amorphous SiO2 surface at a coverage of 4.1 Si-CH3 groups per nm², O atom (in C5H8O2; bonded to H and C) of reacted acetylacetone (enol) (turned into C6H11O2 (with CH3 from the slab, on Si)), adsorption density 0.69 nm⁻² by r2SCAN ΔSCF on r2SCAN+rVV10 geometries (remark: its lab check passed, but had no case like this; one small patch, and a learned potential made the glass; other products may be lower) -> O 1s XPS peak position on a binding-energy scale zeroed at the adsorbate-free surface's vacuum level and calibrated with one measured line 537.54 eV, XPS chemical shift of O 1s from the substrate component 0.20 eV, initial-state contribution to the O 1s core-level shift relative to the substrate peak -0.45 eV, final-state relaxation term in BE(O 1s) − BE(substrate O 1s) 0.65 eV